Computed values

r2SCAN run on Ga₂Al₂BAs₅(112̄0) (R3m), 3.9 Å film finished: surface energy per unit area = 0.51 J m-2
PBEsol run on BaPd₂SnSb (P2₁/m) finished: lowest q = 0 optical phonon frequency ν_opt (minus sign if imaginary) = 31.96 cm^-1
HSE06 run on Ag₂Al₆As₃PTe₄ (Fmm2) finished: me* = 0.38 mₑ
r2SCAN run on Zr3Ti3NbN7 (Cm), O substituting for N (site 1 of 7), 1 in 21 finished: substitution energy = -1.73 eV
HSE06 run on cinnabar-type HgSe (P3₂21), platinum replacing mercury (Pt_Hg), 1 in 12 (remark: doubtful: it includes the strain energy of another functional's geometry) finished: substitution energy = 0.88 eV
rVV10 run on Ge₂Sb₄STe₇ (Cm), neutral missing antimony atom (v_Sb) (site 1 of 4), 42-atom cell finished: mean radial shift ⟨Δr⟩ of the defect's first neighbours (negative if inward) = -0.042 Å, maximum host-atom displacement = 0.178 Å
r2SCAN run on Sc₂TiPt₉ (P4/mmm), neutral missing scandium atom (v_Sc), 24-atom cell, from the pure elements finished: defect formation enthalpy ΔHf = 5.41 eV
PBEsol run on CoPtZn₂ (P4/mmm), neutral zinc antisite on the cobalt site (Zn_Co), 32-atom cell finished: density of states N(E) averaged over approximately EF ± 0.4 eV = 0.707 states/eV per atom, DOS spin polarization near EF = -53.46 %, total spin moment per cell = 4.834 μ_B, maximum local spin moment = 0.858 μ_B
r2SCAN run on Zr₂Ag₄Zn₃(001) (Fmmm), 20.1 Å film finished: surface energy per unit area = 1.27 J m-2
PBEsol run on Ta₃Mo (I4/mmm), neutral missing tantalum atom (v_Ta) (site 3 of 3), 32-atom cell finished: density of states N(E) averaged over approximately EF ± 0.4 eV = 1.048 states/eV per atom
PET-OMAD-S (machine-learned potential) run on Mg2PtAl (P63/mmc) (remark: without LO-TO splitting) finished: highest phonon wavenumber at q = 0 (without LO–TO splitting) = 333 cm^-1
r2SCAN run on Pt5Ge2 (C2/c), (100) surface, 10.7 Å film finished: surface energy per unit area = 1.11 J m-2
PBEsol run on BaMgZn2Ga2 (P-3m1), Li substituting for Zn, 1 in 18 finished: density of states N(E) averaged over approximately EF ± 0.4 eV = 0.446 states/eV per atom
r2SCAN+rVV10 run on Ni₃Cu₄ (I4/mmm), neutral missing nickel atom (v_Ni) (next to 4 Cu and 8 Ni), 35-atom cell (remark: doubtful) finished: DOS spin polarization near EF = -39.11 %, total spin moment per cell = 6.135 μ_B
N12 run on ordered Ta₀.₈₁₂₅Nb₀.₁₈₇₅ (Amm2) finished: density of states N(E) averaged over approximately EF ± 0.4 eV = 1.330 states/eV per atom
vdW-DF-C09 run on RhCu₅(100) (Cmmm), 3.7 Å film finished: workfunction = 4.90 eV